First-principles data

Crystal & Space group & Method & Result \\
\hline
NaReH2Cl8 & P-1 & r2SCAN+rVV10 & d_NN(H–Cl) 1.30 Å; d_NN(Re–Cl) 2.30 Å; d_NN(Na–Cl) 2.75 Å \\
SrBaS2 & R3m, no. 160 & r2SCAN+rVV10 & d_NN(Sr–S) 3.02 Å; d_NN(Ba–S) 3.15 Å \\
C16H15N3O2S & P-1 & r2SCAN+rVV10 & d_NN(C–H) 1.08 Å; minimum N–N interatomic distance 1.30 Å; d_NN(C–N) 1.34 Å; minimum C–C interatomic distance 1.38 Å; d_NN(O–S) 1.44 Å \\
SnTlPt2 & Pmmn, no. 59 & DFT (r2SCAN) & d_NN(Pt–Sn) 2.70 Å; d_NN(Pt–Tl) 2.86 Å \\
Ni6Fe2V & C2/m, no. 12 & DFT (r2SCAN) & d_NN(Fe–Ni) 2.45 Å; minimum Ni–Ni interatomic distance 2.48 Å; d_NN(V–Ni) 2.50 Å \\
Ni2Y5As & I4/mcm, no. 140 & DFT (r2SCAN) & minimum Ni–Ni interatomic distance 2.77 Å; d_NN(Y–Ni) 2.85 Å; d_NN(Y–As) 3.17 Å \\
PdNb3C & Cmcm, no. 63 & DFT (r2SCAN) & d_NN(Nb–C) 2.16 Å; d_NN(Nb–Pd) 2.75 Å \\
NaMo3O16P3 & P-1, no. 2 & r2SCAN+U & d_NN(P–O) 1.52 Å; d_NN(Mo–O) 1.67 Å; d_NN(Na–O) 2.35 Å \\
AlCu4Ti & Cmmm, no. 65 & DFT (r2SCAN) & minimum Cu–Cu interatomic distance 2.49 Å; d_NN(Cu–Al) 2.56 Å; d_NN(Ti–Cu) 2.56 Å \\
La2O2Se & I4/mmm & DFT (r2SCAN) & d_NN(La–O) 2.37 Å; d_NN(La–Se) 3.45 Å \\
C18H10Cl8CuF4N2S2 & P-1 & r2SCAN+rVV10 & d_NN(H–C) 1.08 Å; d_NN(C–F) 1.33 Å; d_NN(N–C) 1.34 Å; minimum C–C interatomic distance 1.38 Å; d_NN(C–Cl) 1.77 Å; d_NN(C–S) 1.77 Å \\
Hf3Co6P5 & Pmmn & DFT (r2SCAN) & d_NN(Co–P) 2.17 Å; d_NN(Hf–P) 2.70 Å \\
BaPbZn2F8 & I-4 & DFT (r2SCAN) & d_NN(Zn–F) 1.92 Å; d_NN(Pb–F) 2.54 Å; d_NN(Ba–F) 2.63 Å \\
Cu2Au8Zn3 & Cmmm & DFT (r2SCAN) & d_NN(Cu–Au) 2.58 Å; d_NN(Au–Zn) 2.61 Å \\
AuRuY2 & Fm-3m, no. 225 & DFT (r2SCAN) & d_NN(Y–Au) 3.02 Å; d_NN(Y–Ru) 3.02 Å \\
Bi2Ag9Ca & R-3m, no. 166 & DFT (r2SCAN) & minimum Ag–Ag interatomic distance 2.80 Å; d_NN(Ag–Bi) 3.16 Å; d_NN(Ca–Ag) 3.28 Å \\
Fe2Ca9N8 & C2/m, no. 12 & DFT (r2SCAN) & d_NN(Fe–N) 1.71 Å; d_NN(Ca–N) 2.30 Å \\
Tl2HgI8 & C2/m & r2SCAN+rVV10 & d_NN(Tl–I) 2.76 Å; d_NN(Hg–I) 2.98 Å \\
C12H17PS & P1 & r2SCAN+rVV10 & d_NN(C–H) 1.08 Å; minimum C–C interatomic distance 1.39 Å; d_NN(C–P) 1.81 Å; d_NN(P–S) 1.96 Å \\
PbMgLi2 & Fm-3m, no. 225 & DFT (r2SCAN) & d_NN(Li–Mg) 2.93 Å; d_NN(Li–Pb) 2.93 Å \\
Mo3ZrNa2O12 & C2/c, no. 15 & DFT (r2SCAN) & d_NN(Mo–O) 1.71 Å; d_NN(Zr–O) 2.15 Å; d_NN(Na–O) 2.41 Å \\
Sr5Ag2 & C2/c & DFT (r2SCAN) & d_NN(Sr–Ag) 3.25 Å \\
AuAg5Mg4 & C2/m, no. 12 & DFT (r2SCAN) & d_NN(Mg–Ag) 2.78 Å; d_NN(Mg–Au) 2.78 Å; d_NN(Ag–Au) 2.86 Å \\
Al2Se2BrCl & Cm, no. 8 & r2SCAN+rVV10 & d_NN(Al–Cl) 2.10 Å; d_NN(Al–Br) 2.25 Å; d_NN(Al–Se) 2.42 Å \\
Pd4NiCo & Cmmm, no. 65 & DFT (r2SCAN) & d_NN(Co–Pd) 2.60 Å; d_NN(Ni–Pd) 2.60 Å \\
CaGe & Cmcm, no. 63 & DFT (r2SCAN) & minimum Ge–Ge interatomic distance 2.58 Å; d_NN(Ca–Ge) 3.10 Å \\
PdBiYSe3 & Cmcm, no. 63 & r2SCAN+rVV10 & d_NN(Pd–Se) 2.56 Å; d_NN(Bi–Pd) 2.78 Å; d_NN(Y–Se) 2.87 Å \\
GaTi4C2Se & P-6m2, no. 187 & DFT (r2SCAN) & d_NN(Ti–C) 2.13 Å; d_NN(Ti–Se) 2.59 Å; d_NN(Ti–Ga) 2.83 Å \\
Rh5Ta2Ge & Pbam, no. 55 & DFT (r2SCAN) & d_NN(Rh–Ge) 2.52 Å; d_NN(Ta–Rh) 2.67 Å \\
Ir7Ni & Fm-3m, no. 225 & DFT (r2SCAN) & minimum Ir–Ir interatomic distance 2.70 Å; d_NN(Ni–Ir) 2.70 Å \\
BiSF & P63/mmc, no. 194 & DFT (r2SCAN) & d_NN(Bi–F) 2.42 Å; d_NN(Bi–S) 2.80 Å \\
GaPd14Mg & P4/mmm, no. 123 & DFT (r2SCAN) & d_NN(Pd–Ga) 2.72 Å; minimum Pd–Pd interatomic distance 2.73 Å; d_NN(Mg–Pd) 2.74 Å \\